Computed values

tetragonal GaAl₃Sb₄ (P4̄m2) by PBEsol -> V/N 29.2 Å3/atom